Calculations on MoOI3Cl (space group Cm) with r2SCAN+rVV10 yield a heat of formation of -0.99 eV/atom.
With PET-OMat-S (machine-learned potential), we obtain for the Ru-Co-Cu compound RuCo5Cu2 (space group P-6m2) a heat of formation of 0.13 eV/atom.
Calculations on the Ba-Pt-Ga compound BaPtGa2 (space group R-3m) with GGA-PBEsol yield a heat of formation of -0.68 eV/atom.
With GGA-PBEsol, we obtain for Sc2S (space group P4/nmm) a heat of formation of -1.33 eV/atom.
With HSE, we obtain for InGa3Al8As12 (space group Cm) (remark: doubtful: it includes the strain energy of another functional's geometry) a heat of formation of -0.57 eV/atom.
Calculations on Sc4Zr2Al2SiC (space group I4/mmm) with r²SCAN yield a heat of formation of -0.42 eV/atom.
With GGA-PBEsol, we obtain for Li4Si2Se5S (space group Cm) a heat of formation of -0.89 eV/atom.
Calculations on the Sr-Mg-Bi compound SrMg2Bi2 (space group C2/m) with r²SCAN yield a heat of formation of -0.67 eV/atom.
With WC, we obtain for the Y-Pd-Sn compound YPd5Sn (space group P4/mmm) (remark: doubtful: it includes the strain energy of another functional's geometry) a heat of formation of -0.68 eV/atom.
Calculations on FrRhF6 (space group R-3) with GGA-PBEsol yield a heat of formation of -1.88 eV/atom.
With WC, we obtain for HgZnSSe (space group P2221) (remark: doubtful: it includes the strain energy of another functional's geometry) a heat of formation of -0.45 eV/atom.
With vdW-DF2, we obtain for the barium calcium lanthanum nitride Ba3CaLa2N4 (space group Pm) a heat of formation of -0.98 eV/atom.
With GGA-PBEsol, we obtain for the La-Pd-Cu compound La2PdCu (space group Amm2) a heat of formation of -0.44 eV/atom.
With GGA-PBEsol, we obtain for Ga4PAs2Sb (space group I-4) a heat of formation of -0.26 eV/atom.
With MS-B86bl, we obtain for Li2Cu6ZrTiTe8 (space group F-43m) (remark: doubtful: it includes the strain energy of another functional's geometry) a heat of formation of -0.48 eV/atom.
With HSE, we obtain for Ta3Nb5N8 (space group P-6m2) (remark: doubtful: it includes the strain energy of another functional's geometry) a heat of formation of -1.24 eV/atom.
With GGA-PBEsol, we obtain for SrPbTa2O7 (space group C2) a heat of formation of -2.65 eV/atom.
With GGA-PBEsol, we obtain for Pb3SeTe2 (space group Pmmn) a heat of formation of -0.41 eV/atom.
With GGA-PBEsol, we obtain for the Cu-Au compound CuAu3 (space group P63/mmc) a heat of formation of -0.02 eV/atom. In the lab, CuAu3 (phase not stated) shows a formation enthalpy of -16.1 kJ/mol (298 K).
With r²SCAN, we obtain for Ag4CuIn3 (space group P3m1) a heat of formation of 0.07 eV/atom.
Calculations on the hafnium niobium tungsten carbide Hf2NbWC4 (space group C2/m) with LDA (remark: doubtful: it includes the strain energy of another functional's geometry) yield a heat of formation of -0.69 eV/atom.
Calculations on Sc4GeAs2Se (space group P2/m) with r2SCAN+SOC (remark: doubtful: it includes the strain energy of another functional's geometry) yield a heat of formation of -1.53 eV/atom.
Calculations on the barium calcium sulfide Ba2CaS3 (space group Immm) with HSE yield a heat of formation of -2.24 eV/atom.
With rev-vdW-DF2, we obtain for Sc2Sb2S3Te3 (space group Pm) a heat of formation of -0.89 eV/atom.
Calculations on the Cr-Ga-Sn compound Cr12Ga2Sn (space group I4/m) with r²SCAN yield a heat of formation of 0.27 eV/atom.
Calculations on Sc4Sb3AsO12 (space group R3m) with r²SCAN yield a heat of formation of -2.56 eV/atom.
Calculations on the Mg-Sc-Ir-Ni compound MgScIrNi (space group F-43m) with PET-OMat-S (machine-learned potential) yield a heat of formation of -0.56 eV/atom.
With HSE, we obtain for the Hf-V-Ga compound Hf4VGa3 (space group I4/mcm) (remark: doubtful: it includes the strain energy of another functional's geometry) a heat of formation of -0.42 eV/atom.
With HSE, we obtain for the zirconium molybdenum nitride ZrMoN2 (space group Pnma) (remark: doubtful: it includes the strain energy of another functional's geometry) a heat of formation of -1.19 eV/atom.
With LDA, we obtain for the titanium antimonide Ti3Sb (space group Pm-3m) (remark: doubtful: it includes the strain energy of another functional's geometry) a heat of formation of -0.38 eV/atom.
Calculations on Sn3Si3N8 (space group Imm2) with rev-vdW-DF2 (remark: doubtful: it includes the strain energy of another functional's geometry) yield a heat of formation of -0.32 eV/atom.
Calculations on the strontium ruthenium germanide SrRu2Ge2 (space group Fddd) with rMS-RPBEl (remark: doubtful: it includes the strain energy of another functional's geometry) yield a heat of formation of -0.48 eV/atom.